DFT results

- wurtzite Al0.67Sc0.33N doped with 16.7% La on the cation sites, fully relaxed, single Al24Sc16La8N48 SQS: r2SCAN+rVV10 volume/cation 26.08 Å3, c/a ratio 1.510, mean dimensionless internal parameter, u 0.3998
- gas-phase reaction HfCl4 + Si(OSiH3)3 → HfCl3 + SiCl(OSiH3)3, second reactant: a molecular model of an E′ centre, which is a threefold Si with an unpaired electron; surface modeled: silica: ωB97X-D3(BJ) bond length r(Hf–Cl) (reactant 1, reacting bond) 2.31 Å, BO_Mayer(Hf–Cl) of the reacting bond in reactant 1 1.17, Hirshfeld charge q_Hf in reactant 1 0.66 e
- slab model of the monoclinic HfO2 (100) surface (P21/c, free-standing, 6 cation layers), 1 HCl adsorbed on each surface per 27 Å² cell: r2SCAN+rVV10 (remark: not checked against measurements) mean metal–ligand bond distance ⟨d⟩ in metal layer 1 numbered from the surface and averaged over the two faces 2.133 Å, mean metal–ligand bond distance ⟨d⟩ in metal layer 2 numbered from the surface and averaged over the two faces 2.123 Å, mean metal–ligand bond distance ⟨d⟩ in metal layer 3 numbered from the surface and averaged over the two faces 2.125 Å
- gas-phase reaction V(NtBu)(OH)3 → V(NtBu)(OH)2 + OH: PBE0-D3(BJ) (remark: not checked against measurements) bond dissociation energy at 298 K (as an enthalpy) 380.9 kJ mol⁻¹, entropy change of the reaction at 298 K and 1 bar 186 J/(mol K)
- reaction HCOOH* + F* → HCOO* + HF* on the Mo(111) surface: harmonic transition-state theory on RPBE//rev-vdW-DF2 log10 of the forward rate constant in s⁻¹ at 200 °C, per site at unit coverages 5.3, log10 of the forward rate constant in s⁻¹ at 300 °C, per site at unit coverages 6.5, log10 of the forward rate constant in s⁻¹ at 400 °C, per site at unit coverages 7.3, log10 kb (s⁻¹ per site, unit coverages) at 300 °C 9.8
- Ge adatom on free-standing monolayer 2H-WSe2: r2SCAN+rVV10 with spin–orbit coupling (remark: such values missed their lab check) (+2/+1) defect level above the top of the valence band -0.46 eV, (+2/+1) defect level below the bottom of the conduction band 1.88 eV, (+2/+1) transition level referenced to vacuum -5.55 eV, (+1/0) defect level above the top of the valence band 0.18 eV, (+1/0) defect level below the bottom of the conduction band 1.23 eV, (+1/0) transition level referenced to vacuum -4.91 eV
- InSe monolayer, free-standing, with one top-side Se point vacancy and one K atom, adatom binding site reached from the lower side: r2SCAN+rVV10 Bader charge of K 0.88 e, K magnetic moment (Hirshfeld) 0.00 Bohr magnetons, M_tot 1 Bohr magnetons, d_min(K–Se) 3.21 Å
- originally adsorbate-free NiSi(010) (space group setting Pnma, shortest cell edge b) after an uptake of 0.9 H atoms/nm², periodic surface cell, 1.13 nm² in area: r2SCAN+rVV10 (remark: the starting surface has a lower form) broken back-bond count per simulation cell 0.0